DFT results

Formula  Space group  System  Theory  Remark  ²⁷Al isotropic hyperfine coupling constant [MHz]  Axial part b of the aluminum-27 hyperfine interaction (A∥ = A_iso + 2b) [MHz]
α-Al2O3  R-3c  Nb on Al's site, charge 0, spin 1, about C3 symmetry, nucleus: Al with 6 O at 1.84 to 1.97 Å, 2.86 Å from the atom with the most spin, mean of 3 alike  PBEsol on HSE06 geometries  the isotropic part lacks core polarization  2.85  0.73